Calculated properties

According to r²SCAN, FInNa<sub>2</sub>O<sub>2</sub> (Pmmn) has an electron mass parallel to the a-axis of 0.33 m_0, a m<sub>e</sub>*[010] of 0.42 m_0 and an electron effective mass along [001] of 0.81 m_0.

According to r2SCAN+rVV10, SrAgBiSe3 (P21/m) has a m<sub>e</sub>*[010] of 0.14 m_0, an electron effective mass at 3° from the a axis of 0.38 m_0 and an effective electron mass at 3° to the ab-plane normal of 7.8 m_0.

According to r2SCAN+U+rVV10, the titanium bromide TiBr<sub>3</sub> (P-1) has an electron effective mass at 10° from the a axis of 3.1 m_0, an effective mass m<sub>n</sub>* for electrons 24° away from [01−1] of 3.9 m_0 and an effective electron mass at 18° to the ab-plane normal of 8.4 m_0.

According to r2SCAN+rVV10, the thallium mercury rhenium chloride Tl<sub>2</sub>HgReCl<sub>8</sub> (P-1) has an effective mass m<sub>n</sub>* for electrons 19° away from [01−1] of 9.1 m_0 and an effective mass m<sub>n</sub>* for electrons 26° away from [10−1] of 16 m_0.